- BaCu3O4 (No. 123): a test of r²SCAN's magnetic order (no splitting calculated) mean altermagnetic splitting in HSE06 0.000 eV
- MnVO3 (Cc): a test of r²SCAN+U's magnetic order (no splitting calculated) (remark: not an altermagnet) mean altermagnetic splitting in HSE06 0.000 eV
- Fe11O16 (No. 186): a test of r²SCAN+U's magnetic order (no splitting calculated) (remark: not an altermagnet) mean altermagnetic splitting in HSE06 0.000 eV
- FeScO3 (Pnma): hybrid DFT (HSE06) mean altermagnetic splitting in HSE06 0.030 eV
- CrI2 (I41/amd): a study of an altermagnet's splitting in HSE06 (with r²SCAN+rVV10's k-mesh correction) (remark: from a coarse k-mesh) mean altermagnetic splitting in HSE06 0.028 eV
- MoOBr3 (No. 102): a test of r²SCAN+U+rVV10's magnetic order (no splitting calculated) mean altermagnetic splitting in HSE06 0.000 eV
- Ni2CrO5 (No. 141): hybrid DFT (HSE06) mean altermagnetic splitting in HSE06 0.064 eV
- BaCa2LaMnFeNb2O12 (No. 9): hybrid DFT (HSE06) mean altermagnetic splitting in HSE06 0.097 eV
- NaMnMoO4F (No. 15): hybrid DFT (HSE06) mean altermagnetic splitting in HSE06 0.078 eV
- FeAlVO5 (No. 15): a test of r²SCAN+U's magnetic order (no splitting calculated) (remark: not an altermagnet) mean altermagnetic splitting in HSE06 0.000 eV
- CoFeVO5 (No. 15): hybrid DFT (HSE06) mean altermagnetic splitting in HSE06 0.100 eV
- Ni2MnFeH2Te2O12 (No. 4): hybrid DFT (HSE06) mean altermagnetic splitting in HSE06 0.029 eV